crystal  space group  functional  remark  energy of formation [eV/atom]
ordered Sn0.1Ge0.9  Imm2  MACE-MPA-0 (machine-learned potential)  -  0.0
Mg2SbBr  P-6m2  PET-OMat-S (machine-learned potential)  -  -0.7
LaBi2  Cmmm  PBE+D3(BJ)  -  -0.8
Ta3Cu  Pm-3m  PW91  doubtful: it includes the strain energy of another functional's geometry  0.2
LaNbO4 (lanthanum niobate)  P-4m2  PBEsol  -  -2.9
MgSiN2 (magnesium silicon nitride)  P3m1  SCAN  doubtful: it includes the strain energy of another functional's geometry  -1.0
Ti2InC  P63/mmc  PET-MAD-S 1.6 (machine-learned potential)  -  -0.8
CuSnO2  P4mm  PBE+D3(BJ)  -  -0.8
ordered Ge0.5Si0.5O2  Cmmm  r2SCAN  -  -2.3
WTi2Se6  C2/m  LDA  doubtful: it includes the strain energy of another functional's geometry  -0.9
In3ScO6  R32  LDA  doubtful: it includes the strain energy of another functional's geometry  -2.4
RuCuAl2  P4/mmm  PBE  doubtful: it includes the strain energy of another functional's geometry  -0.5
Sn2SeTe3  P3m1  r2SCAN  doubtful: it includes the strain energy of another functional's geometry  -0.1
KMnSe2  C2/c  PBEsol  -  -0.7
ReSSe  P-3m1  PET-MAD-S 1.6 (machine-learned potential)  doubtful: it includes the strain energy of another functional's geometry  -0.2
La2NiTiS6  Fm-3m  PBE  -  -1.3
ordered In0.5Al0.5N  R3m  PBEsol  doubtful: it includes the strain energy of another functional's geometry  -0.6
antiperovskite Cr3GaN  -  PBE  -  -0.2
ordered W0.5Mo0.5S2  Cc  PET-OMat-S (machine-learned potential)  doubtful: it includes the strain energy of another functional's geometry  -0.8
Ba2AgAuBi2  P-6m2  LDA  -  -0.8
WCoNiSi6  P3m1  MACE-MPA-0 (machine-learned potential)  -  -0.2
Ca4PNbS8  C2/m  PBE  -  -1.3
Au2CdGeSe4  I-42m  SevenNet-l3i5+D3(BJ) (machine-learned potential)  -  -0.1
Nb3Co3SnGeSi2  Pm  r2SCAN  doubtful: it includes the strain energy of another functional's geometry  -0.2